Relaxed structures from a DFT study of O on As's site next to Zn on Ga's site in GaAs (F-43m)

They can include metastable forms and reference structures, such as a clean host or a free molecule. Learned potentials proposed many of the starting structures, and made any amorphous part.

A periodic cell (As127Ga127OZn), relaxed in HSE06:
256
Lattice="-11.367 11.367 11.367 11.367 -11.367 11.367 11.367 11.367 -11.367" pbc="T T T"
Zn 11.125 11.125 -11.125
Ga 11.382 8.514 -8.514
Ga 8.514 11.382 -8.514
As 7.111 7.11 -7.11
As 12.793 7.09 -7.09
As 9.946 9.945 -7.108
As 7.091 12.793 -7.09
Ga 5.693 5.693 -5.693
Ga 11.369 5.675 -5.675
Ga 8.53 8.529 -5.685
Ga 5.675 11.369 -5.675
Ga 11.365 11.365 -5.686
As 7.126 4.277 -4.277
As 12.791 4.257 -4.257
As 4.277 7.125 -4.277
As 9.95 7.107 -4.262
As 7.108 9.95 -4.262
As 4.257 12.791 -4.257
Ga 5.71 2.864 -2.864
Ga 2.864 5.71 -2.864
Ga 11.37 2.837 -2.837
Ga 17.055 2.833 -2.833
Ga 8.534 5.69 -2.84
Ga 14.212 5.682 -2.84
Ga 5.69 8.534 -2.84
Ga 11.371 8.526 -2.842
Ga 2.837 11.37 -2.837
Ga 8.527 11.371 -2.842
Ga 5.683 14.212 -2.84
Ga 2.833 17.055 -2.833
O 1.729 1.73 -1.729
As 4.253 4.252 -1.462
As 7.098 1.424 -1.424
As 12.792 1.417 -1.417
As 18.478 1.417 -1.417
As 9.95 4.262 -1.418
As 15.633 4.263 -1.419
As 1.424 7.098 -1.424
As 7.093 7.093 -1.421
As 12.79 7.105 -1.42
As 4.263 9.949 -1.418
As 9.941 9.941 -1.421
As 1.417 12.792 -1.417
As 7.105 12.79 -1.42
As 4.264 15.633 -1.419
As 1.417 18.478 -1.417
Ga 2.719 2.719 -0.286
Ga 5.673 -0.001 0.001
Ga 11.368 -0.004 0.004
Ga 17.054 -0.002 0.002
Ga 8.525 2.837 -0.006
Ga 14.21 2.849 0.006
Ga 19.898 2.833 0.013
Ga -0.001 5.673 0.001
Ga 5.666 5.666 -0.001
Ga 11.37 5.685 0.004
Ga 2.838 8.525 -0.006
Ga 8.519 8.519 0.002
Ga -0.003 11.368 0.004
Ga 5.685 11.369 0.004
Ga 11.364 11.363 -0.001
Ga 2.849 14.21 0.006
Ga -0.002 17.053 0.002
Ga 2.833 19.897 0.013
As 4.161 1.413 1.316
As 1.413 4.161 1.316
As 1.443 -1.444 1.444
As 7.099 -1.418 1.418
As 12.789 -1.426 1.426
As 18.475 -1.421 1.421
As -1.444 1.443 1.444
As 9.946 1.42 1.42
As 15.631 1.424 1.422
As 7.094 4.253 1.411
As 12.792 4.277 1.435
As -1.418 7.099 1.418
As 4.254 7.094 1.411
As 9.945 7.103 1.424
As 1.42 9.946 1.42
As 7.103 9.944 1.424
As -1.426 12.788 1.426
As 4.277 12.792 1.435
As 1.424 15.631 1.422
As -1.421 18.474 1.421
Ga 5.685 -2.843 2.843
Ga 11.365 -2.848 2.848
Ga 17.052 -2.838 2.838
Ga 2.833 -0.013 2.836
Ga 8.519 0.001 2.839
Ga 14.209 0.004 2.841
Ga -0.012 2.833 2.836
Ga 5.617 2.834 2.774
Ga 11.367 2.844 2.839
Ga 17.052 2.849 2.842
Ga 2.834 5.617 2.774
Ga -2.843 5.684 2.843
Ga 8.517 5.678 2.837
Ga 0.001 8.519 2.839
Ga 5.678 8.517 2.837
Ga 11.368 8.528 2.848
Ga -2.848 11.365 2.848
Ga 2.844 11.367 2.839
Ga 8.528 11.368 2.848
Ga 0.004 14.209 2.841
Ga -2.837 17.052 2.838
Ga 2.849 17.052 2.842
Ga 14.207 5.71 2.866
Ga 5.71 14.207 2.866
As 7.065 1.424 4.222
As 4.249 4.248 4.245
As 1.424 7.064 4.222
As 7.109 -4.265 4.265
As 12.788 -4.274 4.274
As 4.27 -1.416 4.262
As 9.943 -1.422 4.264
As 15.63 -1.417 4.259
As 1.417 1.417 4.256
As 12.787 1.423 4.262
As -1.416 4.269 4.262
As 9.943 4.262 4.256
As 15.628 4.272 4.268
As -4.265 7.109 4.265
As 7.102 7.101 4.258
As 12.791 7.145 4.303
As -1.422 9.942 4.264
As 4.262 9.943 4.256
As 9.949 9.949 4.268
As -4.274 12.788 4.274
As 1.423 12.787 4.262
As 7.145 12.791 4.303
As -1.417 15.629 4.259
As 4.273 15.628 4.268
Ga 5.699 -5.691 5.691
Ga 11.368 -5.701 5.701
Ga 8.53 -2.85 5.689
Ga 2.849 -2.842 5.682
Ga 14.207 -2.833 5.677
Ga 5.687 -0.003 5.682
Ga 11.363 0.002 5.682
Ga -2.842 2.849 5.682
Ga 2.833 2.833 5.679
Ga 8.501 2.84 5.657
Ga 14.207 2.845 5.684
Ga -5.691 5.699 5.691
Ga -0.003 5.687 5.682
Ga 5.676 5.676 5.668
Ga 11.364 5.685 5.68
Ga -2.85 8.53 5.689
Ga 2.84 8.501 5.657
Ga 8.524 8.524 5.683
Ga -5.701 11.368 5.701
Ga 0.003 11.363 5.682
Ga 5.686 11.364 5.68
Ga -2.833 14.207 5.677
Ga 2.845 14.207 5.684
As 7.122 -7.119 7.119
As 12.83 -7.115 7.115
As 4.273 -4.268 7.106
As 9.956 -4.273 7.114
As 1.424 -1.422 7.103
As 7.111 -1.424 7.105
As 12.786 -1.418 7.105
As -1.421 1.424 7.103
As 4.264 1.419 7.101
As 9.932 1.425 7.09
As -4.268 4.272 7.106
As 1.419 4.263 7.101
As 7.099 4.261 7.095
As 12.786 4.266 7.104
As -7.118 7.122 7.119
As -1.424 7.111 7.105
As 4.262 7.099 7.095
As 9.951 7.105 7.098
As 1.425 9.932 7.09
As -4.273 9.956 7.114
As 7.105 9.951 7.098
As -7.115 12.829 7.115
As -1.417 12.785 7.105
As 4.266 12.786 7.104
Ga 8.593 -5.75 8.533
Ga 5.71 -2.866 8.527
Ga 11.373 -2.842 8.529
Ga 2.849 -0.006 8.524
Ga 8.528 0 8.523
Ga -0.006 2.849 8.524
Ga 5.683 2.84 8.522
Ga 11.361 2.843 8.518
Ga -2.866 5.71 8.527
Ga 2.841 5.682 8.522
Ga 8.525 5.685 8.518
Ga 0 8.528 8.523
Ga 5.685 8.525 8.518
Ga 11.355 8.531 8.534
Ga -5.75 8.593 8.534
Ga -2.842 11.373 8.529
Ga 2.843 11.36 8.518
Ga 8.531 11.354 8.534
Ga 11.653 -8.648 8.648
Ga -8.648 11.653 8.648
As 7.145 -4.303 9.943
As 4.277 -1.435 9.942
As 9.947 -1.421 9.947
As 1.417 1.417 9.942
As 7.105 1.42 9.944
As -1.435 4.277 9.942
As 4.257 4.257 9.943
As 9.946 4.264 9.943
As -4.302 7.145 9.943
As 1.42 7.105 9.944
As 7.091 7.09 9.941
As -1.421 9.947 9.947
As 4.264 9.945 9.943
As 9.923 9.923 9.924
As 10.051 -7.205 9.954
As -7.206 10.051 9.954
Ga 5.685 -5.68 11.37
Ga 2.844 -2.839 11.367
Ga 8.528 -2.848 11.366
Ga 5.685 -0.004 11.365
Ga -2.839 2.844 11.367
Ga 2.837 2.837 11.364
Ga 8.527 2.842 11.363
Ga -5.68 5.685 11.37
Ga -0.004 5.685 11.365
Ga 5.675 5.675 11.365
Ga -2.848 8.528 11.366
Ga 2.842 8.526 11.363
Ga 8.514 8.514 11.352
As 7.105 -7.098 12.783
As 4.262 -4.256 12.791
As 1.42 -1.42 12.788
As 7.103 -1.424 12.79
As -1.42 1.42 12.788
As 4.263 1.418 12.785
As -4.256 4.262 12.791
As 1.419 4.262 12.785
As 7.108 4.262 12.784
As -7.097 7.105 12.783
As -1.424 7.103 12.789
As 4.263 7.107 12.784
Ga 5.678 -2.837 14.217
Ga 2.838 0.006 14.209
Ga 0.006 2.837 14.209
Ga 5.69 2.84 14.2
Ga -2.837 5.678 14.217
Ga 2.84 5.69 14.2
As 4.253 -1.411 15.64
As 1.424 1.424 15.636
As -1.411 4.253 15.64
As 4.277 4.277 15.609
Ga 2.864 2.864 17.024
Ga 2.834 -2.774 17.117
Ga -0.001 -0.001 17.061
Ga -2.774 2.834 17.117
As 1.413 -1.316 18.573
As -1.316 1.413 18.573

A periodic cell (As127Ga127OZn), relaxed in DD-r2SCAN (8.6% exact exchange):
256
Lattice="-11.3152 11.3152 11.3152 11.3152 -11.3152 11.3152 11.3152 11.3152 -11.3152" pbc="T T T"
Zn 11.088 11.089 -11.089
Ga 11.329 8.48 -8.48
Ga 8.479 11.33 -8.48
As 7.077 7.078 -7.078
As 12.733 7.061 -7.061
As 9.9 9.901 -7.076
As 7.061 12.734 -7.061
Ga 5.666 5.666 -5.666
Ga 11.317 5.651 -5.651
Ga 8.49 8.491 -5.66
Ga 5.651 11.317 -5.651
Ga 11.313 11.314 -5.66
As 7.091 4.257 -4.256
As 4.256 7.091 -4.256
As 12.732 4.238 -4.238
As 9.904 7.075 -4.243
As 7.075 9.905 -4.243
As 4.238 12.732 -4.238
Ga 5.681 2.85 -2.85
Ga 11.318 2.825 -2.824
Ga 16.976 2.82 -2.82
Ga 2.849 5.682 -2.85
Ga 8.494 5.664 -2.827
Ga 14.147 5.657 -2.828
Ga 5.663 8.495 -2.827
Ga 11.318 8.488 -2.829
Ga 2.824 11.318 -2.824
Ga 8.487 11.319 -2.829
Ga 5.656 14.147 -2.828
Ga 2.82 16.977 -2.82
O 1.711 1.711 -1.711
As 4.229 4.229 -1.453
As 7.065 1.417 -1.417
As 12.733 1.411 -1.411
As 18.393 1.411 -1.41
As 9.903 4.243 -1.412
As 15.561 4.244 -1.412
As 1.417 7.066 -1.417
As 7.059 7.06 -1.414
As 12.731 7.072 -1.413
As 4.243 9.904 -1.412
As 9.895 9.896 -1.415
As 1.41 12.733 -1.41
As 7.072 12.732 -1.413
As 4.243 15.561 -1.412
As 1.41 18.394 -1.411
Ga 2.702 2.703 -0.278
Ga 5.647 -0.001 0.001
Ga 11.316 -0.003 0.004
Ga 16.975 -0.001 0.002
Ga 8.485 2.825 -0.005
Ga 14.145 2.836 0.006
Ga 19.806 2.82 0.013
Ga -0.002 5.648 0.001
Ga 5.638 5.638 -0.002
Ga 11.317 5.659 0.004
Ga 2.824 8.486 -0.005
Ga 8.479 8.48 0.002
Ga -0.004 11.317 0.004
Ga 5.659 11.318 0.004
Ga 11.311 11.312 -0.001
Ga 2.835 14.145 0.007
Ga -0.002 16.976 0.002
Ga 2.82 19.807 0.013
As 4.143 1.405 1.313
As 1.405 4.144 1.313
As 1.435 -1.43 1.43
As 7.067 -1.412 1.412
As 12.73 -1.419 1.42
As 18.391 -1.414 1.414
As -1.431 1.435 1.43
As 9.9 1.414 1.414
As 15.559 1.418 1.415
As 7.061 4.234 1.404
As 12.733 4.258 1.428
As -1.413 7.067 1.412
As 4.234 7.062 1.404
As 9.899 7.071 1.418
As 1.413 9.901 1.414
As 7.07 9.899 1.418
As -1.42 12.73 1.42
As 4.257 12.734 1.428
As 1.417 15.56 1.415
As -1.415 18.391 1.414
Ga 5.658 -2.83 2.83
Ga 11.313 -2.835 2.836
Ga 16.975 -2.824 2.825
Ga 2.82 -0.013 2.824
Ga 8.48 0.001 2.826
Ga 14.144 0.004 2.828
Ga -0.013 2.82 2.824
Ga 5.591 2.821 2.762
Ga 11.315 2.831 2.826
Ga 16.974 2.836 2.83
Ga 2.821 5.592 2.762
Ga -2.831 5.659 2.83
Ga 8.478 5.652 2.824
Ga 0 8.481 2.827
Ga 5.652 8.478 2.824
Ga 11.315 8.489 2.835
Ga -2.836 11.313 2.836
Ga 2.83 11.316 2.826
Ga 8.488 11.316 2.835
Ga 0.003 14.144 2.828
Ga -2.825 16.975 2.825
Ga 2.835 16.974 2.83
Ga 14.142 5.684 2.853
Ga 5.683 14.143 2.853
As 7.076 -4.246 4.246
As 4.249 -1.41 4.243
As 9.897 -1.416 4.245
As 15.558 -1.411 4.24
As 1.41 1.411 4.237
As 7.032 1.418 4.203
As 12.728 1.417 4.243
As -1.411 4.25 4.243
As 4.229 4.229 4.226
As 9.897 4.243 4.237
As 15.557 4.253 4.248
As 1.417 7.033 4.203
As -4.247 7.076 4.246
As 7.069 7.069 4.239
As -1.417 9.898 4.245
As 4.242 9.898 4.237
As 9.903 9.903 4.248
As 1.416 12.729 4.243
As -1.411 15.559 4.24
As 4.252 15.557 4.249
As 12.729 -4.255 4.255
As 12.732 7.113 4.283
As -4.256 12.73 4.256
As 7.112 12.733 4.283
Ga 8.462 2.828 5.631
Ga 5.65 5.651 5.643
Ga 2.827 8.463 5.631
Ga 5.672 -5.665 5.665
Ga 11.317 -5.677 5.677
Ga 2.835 -2.829 5.656
Ga 8.49 -2.837 5.663
Ga 14.142 -2.82 5.652
Ga 5.66 -0.003 5.656
Ga 11.311 0.002 5.656
Ga -2.83 2.836 5.656
Ga 2.82 2.82 5.654
Ga 14.142 2.832 5.659
Ga -5.665 5.672 5.665
Ga -0.004 5.661 5.656
Ga 11.312 5.659 5.655
Ga -2.838 8.491 5.663
Ga 8.484 8.485 5.657
Ga -5.678 11.317 5.677
Ga 0.002 11.312 5.656
Ga 5.659 11.312 5.655
Ga 11.314 11.314 5.668
Ga -2.821 14.142 5.652
Ga 2.832 14.143 5.659
As 7.088 -7.086 7.086
As 12.768 -7.086 7.086
As 9.91 -4.254 7.081
As 4.252 -4.248 7.073
As 1.417 -1.415 7.071
As 7.078 -1.417 7.073
As 12.727 -1.411 7.072
As -1.416 1.418 7.071
As 4.244 1.412 7.069
As 9.886 1.419 7.058
As 1.412 4.244 7.069
As 7.066 4.242 7.063
As 12.727 4.246 7.071
As -4.249 4.253 7.073
As -7.086 7.089 7.086
As -1.418 7.079 7.073
As 4.242 7.067 7.063
As 9.905 7.073 7.066
As -4.254 9.911 7.081
As 1.418 9.887 7.058
As 7.072 9.905 7.066
As -1.412 12.728 7.072
As 4.246 12.728 7.071
As -7.087 12.768 7.086
Ga 8.553 -5.723 8.494
Ga 5.683 -2.852 8.488
Ga 11.32 -2.829 8.491
Ga 2.835 -0.006 8.485
Ga 8.488 0 8.485
Ga -0.007 2.836 8.485
Ga 5.656 2.828 8.483
Ga 11.308 2.83 8.48
Ga -2.853 5.684 8.488
Ga 2.827 5.657 8.483
Ga 8.485 5.659 8.48
Ga 0 8.489 8.485
Ga 5.659 8.486 8.48
Ga 11.302 8.492 8.495
Ga -5.724 8.553 8.494
Ga -2.83 11.321 8.491
Ga 2.829 11.309 8.48
Ga 8.491 11.303 8.495
Ga 11.592 -8.612 8.612
Ga -8.613 11.593 8.613
As 10.002 -7.171 9.91
As 7.112 -4.283 9.898
As 4.257 -1.428 9.897
As 9.901 -1.414 9.902
As 1.41 1.411 9.897
As 7.072 1.414 9.899
As 4.238 4.238 9.898
As 9.9 4.245 9.898
As -1.429 4.258 9.897
As -4.283 7.113 9.898
As 1.413 7.072 9.899
As 7.061 7.061 9.897
As -1.415 9.902 9.902
As 4.244 9.9 9.898
As 9.884 9.885 9.88
As -7.172 10.003 9.91
Ga 5.659 -5.654 11.318
Ga 2.83 -2.826 11.315
Ga 8.488 -2.835 11.315
Ga 5.659 -0.003 11.313
Ga -2.827 2.831 11.315
Ga 2.824 2.825 11.312
Ga 8.487 2.829 11.312
Ga -5.655 5.659 11.318
Ga -0.004 5.659 11.313
Ga 5.651 5.651 11.313
Ga -2.835 8.489 11.315
Ga 2.829 8.488 11.312
Ga 8.479 8.48 11.301
As 7.072 -7.065 12.725
As 4.242 -4.236 12.733
As 1.413 -1.414 12.73
As 7.07 -1.418 12.731
As -1.414 1.414 12.73
As 4.243 1.412 12.727
As -4.237 4.243 12.733
As 1.412 4.243 12.727
As 7.075 4.244 12.726
As -7.066 7.073 12.725
As -1.418 7.071 12.731
As 4.243 7.075 12.726
Ga 2.824 0.006 14.145
Ga 0.005 2.825 14.145
Ga 5.663 2.827 14.136
Ga 2.827 5.663 14.136
Ga 5.652 -2.824 14.152
Ga -2.825 5.652 14.152
As 4.256 4.257 15.539
As 4.234 -1.404 15.569
As 1.417 1.417 15.565
As -1.405 4.234 15.569
Ga 2.849 2.85 16.949
Ga 2.821 -2.762 17.039
Ga -2.763 2.821 17.039
As 1.405 -1.312 18.487
As -1.313 1.405 18.487

A periodic cell (As127Ga127OZn), relaxed in r2SCAN:
256
Lattice="-11.3358 11.3358 11.3358 11.3358 -11.3358 11.3358 11.3358 11.3358 -11.3358" pbc="T T T"
Zn 11.108 11.109 -11.109
Ga 11.35 8.496 -8.496
Ga 8.496 11.351 -8.496
As 7.09 7.091 -7.091
As 12.757 7.075 -7.075
As 9.919 9.919 -7.089
As 7.074 12.757 -7.075
Ga 5.676 5.677 -5.676
Ga 11.337 5.662 -5.662
Ga 8.506 8.506 -5.67
Ga 5.661 11.338 -5.662
Ga 11.334 11.335 -5.671
As 7.104 4.264 -4.264
As 4.264 7.104 -4.264
As 9.922 7.088 -4.251
As 7.088 9.923 -4.251
As 12.755 4.247 -4.246
As 4.246 12.756 -4.246
Ga 5.691 2.855 -2.855
Ga 2.854 5.692 -2.855
Ga 11.338 2.83 -2.83
Ga 17.007 2.825 -2.825
Ga 8.51 5.674 -2.832
Ga 14.173 5.667 -2.833
Ga 5.673 8.51 -2.832
Ga 11.339 8.503 -2.834
Ga 2.829 11.339 -2.83
Ga 8.502 11.34 -2.834
Ga 5.667 14.173 -2.833
Ga 2.825 17.008 -2.825
O 1.71 1.71 -1.71
As 4.236 4.237 -1.455
As 7.078 1.42 -1.419
As 12.756 1.413 -1.413
As 18.427 1.413 -1.413
As 9.922 4.251 -1.415
As 15.589 4.252 -1.415
As 1.419 7.079 -1.42
As 7.072 7.073 -1.417
As 12.754 7.085 -1.416
As 4.25 9.922 -1.415
As 9.913 9.914 -1.418
As 1.413 12.757 -1.413
As 7.085 12.755 -1.416
As 4.251 15.59 -1.415
As 1.413 18.427 -1.413
Ga 2.707 2.707 -0.277
Ga 5.657 -0.001 0.001
Ga 11.337 -0.003 0.004
Ga 17.006 -0.001 0.002
Ga 8.501 2.83 -0.005
Ga 14.17 2.841 0.007
Ga 19.843 2.825 0.013
Ga 5.648 5.649 -0.002
Ga -0.002 5.658 0.001
Ga 11.338 5.67 0.004
Ga 2.829 8.502 -0.005
Ga 8.495 8.495 0.002
Ga -0.004 11.337 0.004
Ga 5.669 11.338 0.004
Ga 11.332 11.332 -0.001
Ga 2.84 14.171 0.006
Ga -0.002 17.007 0.002
Ga 2.825 19.844 0.013
As 4.151 1.408 1.316
As 1.407 4.152 1.316
As 1.435 -1.431 1.431
As 7.08 -1.415 1.415
As 12.753 -1.422 1.422
As 18.424 -1.417 1.417
As -1.431 1.436 1.431
As 9.918 1.416 1.417
As 15.588 1.42 1.418
As 7.074 4.242 1.407
As 12.756 4.265 1.431
As -1.415 7.081 1.415
As 4.241 7.075 1.407
As 9.917 7.084 1.42
As 1.416 9.919 1.416
As 7.083 9.917 1.42
As -1.423 12.754 1.422
As 4.265 12.757 1.431
As 1.42 15.588 1.418
As -1.417 18.425 1.417
Ga 5.668 -2.835 2.835
Ga 11.333 -2.841 2.841
Ga 17.006 -2.829 2.83
Ga 2.825 -0.013 2.828
Ga 8.495 0.001 2.832
Ga 14.17 0.004 2.833
Ga -0.013 2.825 2.828
Ga 5.601 2.827 2.768
Ga 11.336 2.836 2.832
Ga 17.005 2.841 2.834
Ga 2.826 5.602 2.768
Ga -2.836 5.669 2.835
Ga 8.493 5.663 2.83
Ga 0 8.496 2.832
Ga 5.662 8.494 2.83
Ga 11.336 8.504 2.84
Ga -2.841 11.334 2.841
Ga 2.835 11.336 2.832
Ga 8.504 11.337 2.84
Ga 0.003 14.17 2.833
Ga -2.83 17.006 2.83
Ga 2.84 17.005 2.834
Ga 14.168 5.694 2.858
Ga 5.694 14.169 2.858
As 4.257 -1.412 4.25
As 15.587 -1.413 4.248
As 1.413 1.413 4.245
As 7.045 1.42 4.211
As 4.237 4.237 4.235
As -1.413 4.257 4.25
As 9.915 4.251 4.245
As 1.42 7.046 4.211
As 7.082 7.082 4.247
As 4.25 9.916 4.245
As -1.414 15.587 4.248
As 7.089 -4.254 4.254
As 12.752 -4.263 4.263
As 9.915 -1.418 4.253
As 12.751 1.419 4.251
As 15.585 4.26 4.256
As -4.254 7.089 4.254
As 12.755 7.125 4.29
As -1.419 9.916 4.252
As 9.921 9.921 4.256
As -4.264 12.753 4.263
As 1.419 12.752 4.251
As 7.125 12.756 4.29
As 4.26 15.586 4.256
Ga 8.478 2.833 5.642
Ga 2.832 8.478 5.642
Ga 5.682 -5.675 5.675
Ga 11.337 -5.687 5.688
Ga 2.84 -2.834 5.666
Ga 8.506 -2.842 5.673
Ga 14.168 -2.826 5.662
Ga 5.67 -0.003 5.666
Ga 11.332 0.002 5.667
Ga -2.835 2.841 5.666
Ga 2.825 2.825 5.664
Ga 14.168 2.837 5.669
Ga -5.675 5.682 5.675
Ga -0.004 5.671 5.666
Ga 5.66 5.661 5.654
Ga 11.332 5.67 5.665
Ga -2.843 8.506 5.673
Ga 8.5 8.501 5.667
Ga -5.688 11.338 5.688
Ga 0.002 11.333 5.667
Ga 5.669 11.333 5.665
Ga 11.334 11.335 5.678
Ga -2.826 14.168 5.662
Ga 2.837 14.169 5.669
As 7.101 -7.098 7.099
As 12.791 -7.099 7.099
As 4.26 -4.256 7.086
As 9.928 -4.261 7.094
As 1.42 -1.418 7.083
As 7.091 -1.42 7.085
As 12.75 -1.414 7.085
As -1.418 1.42 7.083
As 4.251 1.415 7.082
As 9.905 1.421 7.071
As -4.256 4.26 7.086
As 1.414 4.252 7.082
As 7.079 4.25 7.076
As 12.75 4.254 7.084
As -7.099 7.102 7.099
As -1.421 7.092 7.085
As 4.249 7.08 7.076
As 9.923 7.086 7.079
As -4.262 9.929 7.094
As 1.421 9.905 7.071
As 7.086 9.923 7.079
As -7.1 12.792 7.099
As -1.414 12.751 7.085
As 4.253 12.751 7.084
Ga 8.568 -5.734 8.509
Ga 5.694 -2.858 8.503
Ga 11.341 -2.834 8.506
Ga 2.84 -0.006 8.501
Ga 8.504 0 8.5
Ga -0.007 2.841 8.501
Ga 5.667 2.833 8.499
Ga 11.329 2.835 8.495
Ga -2.858 5.694 8.503
Ga 2.832 5.667 8.499
Ga 8.501 5.67 8.495
Ga 0 8.504 8.5
Ga 5.669 8.502 8.495
Ga 11.322 8.508 8.511
Ga -5.734 8.569 8.509
Ga -2.835 11.341 8.506
Ga 2.835 11.33 8.495
Ga 8.507 11.323 8.511
Ga 11.613 -8.629 8.629
Ga -8.629 11.613 8.629
As 10.02 -7.184 9.928
As 7.125 -4.29 9.916
As 4.265 -1.431 9.915
As 9.919 -1.417 9.92
As 1.413 1.413 9.915
As 7.085 1.416 9.917
As 4.246 4.247 9.916
As -1.431 4.265 9.915
As 9.918 4.253 9.916
As -4.291 7.125 9.916
As 1.416 7.085 9.917
As 7.074 7.075 9.915
As -1.417 9.92 9.92
As 4.252 9.918 9.916
As 9.905 9.905 9.9
As -7.184 10.02 9.928
Ga 5.669 -5.665 11.339
Ga 2.835 -2.831 11.336
Ga 8.504 -2.84 11.335
Ga 5.669 -0.003 11.334
Ga -2.832 2.836 11.336
Ga 2.829 2.83 11.333
Ga 8.502 2.834 11.332
Ga -5.666 5.67 11.339
Ga -0.004 5.67 11.334
Ga 5.661 5.662 11.334
Ga -2.84 8.504 11.335
Ga 2.834 8.503 11.332
Ga 8.496 8.496 11.321
As 7.086 -7.078 12.748
As 4.25 1.415 12.75
As 1.414 4.251 12.75
As 7.088 4.251 12.749
As -7.079 7.086 12.749
As 4.251 7.088 12.749
As 4.25 -4.244 12.756
As 1.416 -1.416 12.753
As 7.083 -1.42 12.755
As -1.417 1.416 12.753
As -4.245 4.251 12.756
As -1.421 7.084 12.755
Ga 5.662 -2.829 14.178
Ga 2.829 0.006 14.17
Ga 0.005 2.83 14.17
Ga 5.673 2.832 14.162
Ga -2.83 5.663 14.178
Ga 2.832 5.674 14.162
As 4.241 -1.407 15.597
As 1.419 1.42 15.593
As -1.408 4.242 15.597
As 4.264 4.264 15.568
Ga 2.854 2.855 16.98
Ga 2.826 -2.767 17.07
Ga -2.768 2.827 17.07
As 1.407 -1.315 18.52
As -1.316 1.408 18.52
